DFT results

At the r2SCAN+rVV10 level, the reaction Ru(dmbd)(CO)3 → Ru(dmbd)(CO)2* + CO (Ru(dmbd)(CO)3 = tricarbonyl(2,3-dimethylbutadiene)ruthenium) on HfO2(-111) (monoclinic, chlorinated, terminal Cl 2.3/nm², bridging Cl 6.9/nm²) (1.31 nm² periodic slab model) (remark: not checked against measurements; includes the strain of a crowded layer) shows a reaction energy to the adsorbed products, relative to the separated reactants of 0.83 eV, an overall reaction energy, separated reactants to separated products of 1.02 eV and a product desorption energy of 0.19 eV.